* monoclinic Sn3Ge4Se2Te5 (Cm), Ga substitutional on Sn (site 2 of 3), 1 in every 9 substituted: SevenNet-l3i5 (machine-learned potential) substitution energy E_sub 0.2 eV
* tetragonal La2Zn3GaGe4 (P-4m2), neutral Ga-on-Ge antisite defect (site 2 of 3), supercell size: 30 atoms, reference: pure elements: GGA-PBEsol ΔEf -0.2 eV
* Pb7SSe5Te (Cm), neutral Se vacancy (site 1 of 5), 42-atom cell: r²SCAN mean radial shift ⟨Δr⟩ of the defect's first neighbours (negative if inward) -0.114 Å, largest displacement of a host atom 0.268 Å
* CoPd2Ni (R3m), (11-20) surface, 5.3 Å film: EAM (force field) surface energy per unit area 1.8 J m-2
* triclinic CaHBr2 (P-1), Te substitutional on Br (site 2 of 2), 1 in every 16 substituted: r²SCAN computed maximum bandgap in the neighbourhood of the Fermi energy 3.268 eV, computed E_gap (HOMO-LUMO) 0.837 eV
* orthorhombic Ti5Ru6Al (Immm), (001) surface, 19.3 Å thick: HSE06 (remark: doubtful: it includes the strain energy of another functional's geometry) surface energy per unit area 3.1 J m-2
* orthorhombic La2Pt2Si3Ge (Amm2): r²SCAN mass per unit volume 8.553 g/cc, avg. NN distance rNN 2.647 Å, cell length a 4.307 Å, unit-cell edge length b 4.360 Å, unit cell dimension c 17.06 Å, mean separation ⟨d⟩ between germanium and its 3 closest neighbors 2.512 Å
* Ti6Ga2As (P-62m): HSE06 density of states within about 0.4 eV of the Fermi energy 0.533 states/eV per atom
* orthorhombic Ti4Ag5Au (Amm2): MACE-MPA-0 (machine-learned potential) (remark: doubtful: the cell and its end members may not have kept one structure) energy relative to the composition-weighted average of Ti2Au3 and Ti2Ag3 in their I4/mmm forms -7.141 meV/atom
* orthorhombic AuCd2GaO4 (Aem2): SCAN+rVV10 density of states within about 0.4 eV of the Fermi energy 0.236 states/eV per atom
* tetragonal AgCd2GaO4 (I-42m), (100) surface, 12.8 Å thick: HSE06 ionization potential (IP) 7.5 eV
* Sc2SeS (R3m), (11-20) surface, 9.1 Å film: mTASK density of states within about 0.2 eV of the Fermi energy 0.375 states/eV per atom